DFT results

- amorphous N42Si30C28 at 3.227 g/cm³: r2SCAN (remark: a learned potential made the glass) low-frequency dielectric constant 12.6
- a-(La2O3)0.282(HfO2)0.385(PbO)0.256(SiO2)0.077: r2SCAN+rVV10 (remark: a learned potential made the glass) dens. 7.361 g cm⁻³, E-modulus 72.4 GPa, average cation coordination number 5.81, average nearest-neighbor bond length 2.315 angstrom, formation energy per atom (E_form) -3.29 eV atom⁻¹
- a-Ge5P15Te47S33 (at.%): r2SCAN with HSE06's shift (remark: a learned potential made the glass; this method failed a lab check: Tauc gap, between like materials) calculated Tauc band gap 0.817 eV
- amorphous Sb5Te59Se36: r2SCAN with HSE06's shift (remark: a learned potential made the glass) refractive index at 1550 nm 4.373